triclinic CsSbTe$_{2}$Se$_{2}$ (space group P-1) was studied in r2SCAN+rVV10, where its formation energy per atom equals -0.51 eV/atom. tetragonal LuIr$_{2}$Be$_{2}$ (space group I4/mmm) was studied in r2SCAN, where its formation energy per atom equals -0.60 eV/atom.